Calculated properties

formula & space group & system & functional & remark & lattice thermal conductivity along the a axis within a single 100 nm grain [W/m-K] & lattice thermal conductivity κ$_L$ of an individual 100 nm crystallite along the b axis [W/m-K] & c-axis lattice thermal conductivity of a single 100 nm grain [W/m-K] \\
\hline
magnesium hydrogen selenite (Mg(HSeO$_3$)$_2$) & P2$_1$/c, monoclinic & temperature: 300 K & DFT (r2SCAN) & - & 2.8 & 1.9 & 2.5 \\
CaFeF$_5$ & P2$_1$/c, monoclinic & temperature: 300 K & r2SCAN+U & - & 1.5 & 1.7 & 1.8 \\
Ca1 F6 Mg1 Ni1 & P-31c, trigonal & for T = 300 K & r2SCAN+U & - & 5.9 & 5.9 & 4.1 \\
MgZrPt$_2$Sb$_2$ & I$\bar{4}$2d, tetragonal & temperature: 600 K & DFT (r2SCAN) & - & 2.6 & 2.6 & 2.5 \\
magnesium pyrovanadate (Mg$_2$V$_2$O$_7$) & C2/c, monoclinic & temperature: 300 K & DFT (r2SCAN) & - & 2.5 & 2.4 & 3.3 \\
ZnBeSe2 & P3m1 & at 300 K & DFT (r2SCAN) & - & 12 & 12 & 7.0 \\
Mg2PdO4 & Imma & at 600 K & DFT (r2SCAN) & - & 8.3 & 14 & 7.4 \\
HoVO3 & Pnma & at 600 K & r2SCAN+U & - & 2.8 & 2.7 & 2.5 \\
Y$_2$VO$_4$(AsO$_4$) & I$\bar{4}$m2, tetragonal & temperature: 600 K & DFT (r2SCAN) & - & 3.4 & 3.4 & 4.9 \\
InGa$_2$N$_3$ & Cmc2$_1$, orthorhombic & temperature: 300 K & DFT (r2SCAN) & - & 18 & 20 & 24 \\
SnTeSe$_4$ & C2/m, monoclinic & temperature: 600 K & r2SCAN+rVV10 & - & 0.44 & 2.2 & 2.0 \\
NiMnTeS & R3m, rhombohedral & temperature: 300 K & r2SCAN+rVV10 & metallic, and in good metals electrons carry most of the heat; the lattice part leaves out scattering by electrons, so may be too high & 3.1 & 3.1 & 0.72 \\
In1 La3 Mn1 S7 & P63, hexagonal & for T = 600 K & DFT (r2SCAN) & - & 0.61 & 0.61 & 0.83 \\
CaAl$_2$Ge$_2$O$_8$ & P$\bar{3}$, trigonal & temperature: 300 K & DFT (r2SCAN) & - & 4.6 & 4.6 & 3.3 \\
Sr$_3$Ga$_3$Ge$_2$TaO$_{14}$ & P321, trigonal & temperature: 300 K & DFT (r2SCAN) & - & 1.3 & 1.3 & 1.9 \\
trippkeite copper(II) metaarsenite & - & temperature: 300 K & DFT (r2SCAN) & - & 0.68 & 0.68 & 4.5 \\